- zirconium nickel tin half-Heusler: r2SCAN meta-GGA D_calc 7.81 g/cm3, formation energy with respect to competing phases -204 meV/atom, cohesion energy 5.29 eV per atom [experiment: density = 7.81 g/cm³ (MgAgAs type, X-ray density, X-ray powder diffraction)]
- Zr2TiC2 [P-3m1], (10-13) surface: r2SCAN+rVV10 E_surf 2.04 J/m^2